Calculated properties

hexagonal GaAl2N3 [P63mc, #186], +1.8% shear strain between [1-100] and [0001] | revPBE+D3(BJ) | electron band mass 0.26 m_e
orthorhombic CaFeOS [Cmc21, #36] | revTPSS | maximum spin magnetic moment on a single atom 3.131 Bohr magnetons